Simulation summary

- BaGe₂S₅ (Cm): HSE06 calculated Eg^dir 2.71 eV
- RbCuCl2 (C2/m): r²SCAN+rVV10 E_form -1.4 eV atom⁻¹
- alpha-rubidium telluride (Pnma): r²SCAN+rVV10 magnetic moment 0.0 μ_B/atom
- LuVNi2Sb2 (I-42d): r2SCAN E_form -0.5 eV atom⁻¹
- LiFe2AsO6 (Pmn21): r²SCAN+U mass per unit volume 4.85 g/cm3, formation energy with respect to competing phases 8 meV atom⁻¹
- Ra₇SrO₈ (P4/mmm): PBEsol, on the structure from r²SCAN+rVV10 ε∞ (PBEsol) 4.36
- AgBe₃BSe₅ (P1): HSEsol calculated energy band gap 3.2 eV
- Th7Ni3As14 (Imm2), compare: mixture: PBEsol V_PBEsol 21.22 Å³/atom, PBEsol formation energy -1.001 eV atom⁻¹
- PaXeF₉ (P1): r²SCAN+D4 cell volume per atom 15 Å³/atom
- GdTiNbN₄ (Amm2): r2SCAN cell volume per atom 12 Å³/atom
- double perovskite Sr₂ScTaO₆ (P2₁/c): r2SCAN electronic part of the relative permittivity at the r²SCAN level 4.29
- AuInPb (P42/mmc): r2SCAN mass per unit volume 10.96 g/cm3, formation energy with respect to competing phases 40 meV atom⁻¹, cohesive energy per atom 3.04 eV atom⁻¹, density of states at the Fermi energy 0.40 per eV per atom
- PtGeBr6 (R-3): HSE06 calculated Eg^dir 1.88 eV
- PbHfCl₆ (P3̄1c): DD-r²SCANH with spin-orbit coupling calculated energy band gap 4.9 eV
- Rb₂TiSb₂S₆ (R3̄): r²SCAN+rVV10 cell volume per atom 27 Å³/atom
- K₃Sc₃Zr₂O₁₀ (C2/m): r²SCAN+rVV10 magnetic moment 0.0 μ_B/atom
- CdIn₂SeS₃ (Imm2): r2SCAN magnetic moment 0.0 μ_B/atom
- LiMnOF (P3m1): r²SCAN+U E_form -2.5 eV atom⁻¹
- NaMn₃O₆ (C2/m): r²SCAN+U calculated energy band gap 1.4 eV
- LaSnSe (P4/nmm): r²SCAN+rVV10 mass per unit volume 6.60 g/cm3, cohesive energy per atom 5.03 eV atom⁻¹, density of states at the Fermi energy 0.511 per eV per atom
- calcium bromide (C2/m): r²SCAN+rVV10 mass per unit volume 3.28 g/cm3, cohesive energy per atom 4.00 eV atom⁻¹ [lab value: CaBr2 (Pnnm): density = 3.353 g/cm³ (given as specific gravity), cohesive energy = 257.3 kcal/mol]
- NaVF₃ (R3̄c): r²SCAN+U+rVV10 magnetic moment 0.0 μ_B/atom
- Co₂WCl₇ (P2/c): r²SCAN+U+rVV10 magnetisation μ0M 0.40 T
- K₂CrI₄ (I4/mmm): r2SCAN E_form -1.2 eV atom⁻¹